Simulation summary

oxygen vacancy (V_O) in the vicinity of the SiO2/Si(111) interface, d = 5.6 Å from interface 2 into a-SiO2, local coordination 2 × Si / HISS (remark: one site in one model; one charge is only metastable; the same calculation in HSE06 missed its lab check) / ε(+2/0) − E_VBM, Si: -1.01 eV / ε(+1/0) − E_VBM, Si: -2.07 eV
interstitial hydrogen near the interface between Si3N4 and Si(001), depth 0.3 Å in Si (interface 2), bonded to 1 N in charge state +1 and to 1 Si in charge state -1 / r2SCAN meta-GGA (remark: one site in one model; a metastable level in HSE06; the H stays a proton, with its electrons on the stack's own atoms; the same calculation in HSE06 missed its lab check) / ε(+1/0) − E_VBM, Si: 0.55 eV
interstitial H near the interfaces of the HfO2/SiO2 stack on Si(110), 2.7 Å into the amorphous SiO2 from interface 4, the lower (110) face of Si against SiO2, bonded to 1 O at charge +1, bonded to 1 H at charge -1 / TASK (remark: one site in one model; a metastable level in HSE06; the defect moves or rebonds away from this site; its depth differs with its charge; the same calculation in HSE06 missed its lab check) / ε(+1/0) − E_VBM, Si: 0.09 eV